Ca2RhSn6 (space group #38) was studied in r2SCAN, where its L* (CIELAB colour) equals 79, its a* equals 1, its b* equals 5 and its chroma (C*ab) equals 5.

SrNi2Si3 (space group #63) was studied in r2SCAN, where its K0 equals 123 GPa.